## copper germanium telluride in Cm, C_Ge center, 1 out of 5
DFT (PBEsol) results
substitutional energy: 3.3 eV

## (10-10) Al3NiTi2 surface in P6_3/mmc, d_slab = 4.4 Å
DFT-LDA results
work function Φ: 4.1 eV

## Mg2Nb16C9 in C2/m, close pair
r²SCAN+rVV10 results
N(E) within ~0.4 eV of EF: 0.484 states/eV per atom

## Sr8BaAs6 in R-3
HSE06 hybrid DFT results
calculated largest energy gap near the Fermi level: 1.079 eV
calculated energy separation between the highest filled and lowest empty states: 1.079 eV

## WRhPtNi in I-4m2, (100) surface, 9.5 Å film
DFT (PBEsol) results
surface energy σ: 3.1 J m-2

## Pt2PdGe in Fmmm, Sn substituting for Ge, 1 in 8
r2SCAN meta-GGA results
N(E) within ~0.4 eV of EF: 0.317 states/eV per atom

## Al2GaPt4Y in R-3m, neutral Vac_Y center, 32 atoms per supercell
HSE12 results
N(E) within ~0.4 eV of EF: 0.262 states/eV per atom

## NiCo2HfSi5 in P3m1
DFT (PBEsol) results
N(E) within ~0.4 eV of EF: 0.382 states/eV per atom

## Ga2In2Ca in I4/mmm, neutral Ca_i center, 25 atoms per supercell
r²SCAN+D3(BJ)-ATM results
N(E) within ~0.4 eV of EF: 0.360 states/eV per atom

## Hg2Cd2STe3 in Pmm2, P_Te center (site 1 of 3), 1 out of 12
PBEsol+D3(BJ) results
calculated energy separation between the highest filled and lowest empty states: 0.000 eV

## Al6Cu3Sr2 in P-62m
PET-MAD-S 1.6 (machine-learned potential) results
mean atomic volume: 20 Å³/atom

## Ga4NP3 in Pmm2, Si_P center (site 1 of 2), 1 out of 12
r2SCAN meta-GGA results
unit-cell parameter a: 3.660 Å
unit-cell edge length b: 7.457 Å
lattice parameter c: 5.219 Å
mean distance between the dopant and its 4 nearest neighbours: 2.343 Å
change in average atomic volume: 0.484 %

## AlGa3As2Sb2 in Pm, neutral Sb_i center, 32 atoms per supercell
SCAN+rVV10 results
calculated energy separation between the highest filled and lowest empty states: 0.000 eV

## (11-20) Pd2LaCaAs2 surface in P-3m1, d_slab = 4.3 Å
DFT (PBEsol) results
calculated band gap: 0.0 eV

## CuMgKSe2 in P2/c
sX-LDA results
calculated band gap: 3.0 eV

## Zn2SeTe in Cm, (010) surface, 4.1 Å film
r2SCAN meta-GGA results
ionization potential: 5.8 eV